* (2×1) phase of H-covered Si(001), band of the bend of SiH bonded to Ge and two Si (2 modes per cell) at the reacting site after the step H* + H* → H2(g) (with one atom from each of two neighbouring top atoms that aren't dimerised (SiH-H and GeH-H); each site atom also has an outer H), 2.4 nm² per periodic cell: rev-vdW-DF2 (remark: the product may have lower forms) harmonic vibrational frequency (intensity-weighted average) 592 cm⁻¹
* α-cristobalite SiO2(101) with 4.9 single silanols per nm², band of the torsion of OH bonded to Si (mixed with the bend of OH bonded to two Hf; one mode per cell) at the reacting site after the step Hf-O-H* + HfCl4 → Hf-O-HfCl3* + HCl (earlier: HfCl4 binds at O-H and loses Cl as HCl, then H2O replaces the grafted group's Cl with OH, releasing HCl (three times)), 1.6 nm² cell: rev-vdW-DF2 (remark: such values missed their lab check in r2SCAN+rVV10; the product may have lower forms; less sure, as it couples to atoms that were held) harm. freq. 498 cm⁻¹